Compound, Symmetry, Theory, Modulus of rigidity (G) [GPa], Modulus of elasticity in tension [GPa]
orthorhombic Mo3VSn3SbO16, "Cmm2, No. 35", r²SCAN, 90, 237
monoclinic Au3Cu4PbO12, "P2, No. 3", r²SCAN, 48, 130
SnSbF5, Cc, r²SCAN, 10, 24
trigonal Ti2Mg2C, "P-3m1, No. 164", r²SCAN, 52, 129
cubic Be5Ru, "F-43m, No. 216", r²SCAN, 80, 208
tetragonal BeCdSiTe4, "I-4, No. 82", r2SCAN+rVV10, 19, 48
Fe5Rh2Pd3, C2/m, r²SCAN, 62, 168
tetragonal FeSr2O3F, "P4/nmm, No. 129", r2SCAN+U, 51, 133
CaIrB, P42/mmc, GGA-PBEsol, 28, 76
hexagonal Ga2Ni3Sb, "P6/mmm, No. 191", DFT-LDA, 68, 179
BaPbF6, R-3, r²SCAN, 24, 60
SmCoGa5, P4/mmm, r²SCAN, 61, 151